Calculated properties

MnP-type NiSi with Ru substituted on Ni sites at the (110) twin boundary, A = 0.68 nm² per solute by DFT-PBEsol (remark: not checked against measurements) -> minimum segregation energy over all sites, relative to a substitutional site in bulk NiSi (negative if bound) -0.13 eV